First-principles data

| compound | space group | system | functional | a-axis length [Å] | unit cell dimension c [Å] | average bond length at the dopant site (4 nearest neighbors) [Å] | relative change in mean atomic volume [%] |
|---|---|---|---|---|---|---|---|
| hexagonal ordered Ga0.75Al0.25Se0.75S0.25 | No. 186 | substitutional Si impurity at the Al site, 1 in 6 | r2SCAN+D3(BJ) | 3.702 | 31.87 | 2.396 | -0.712 |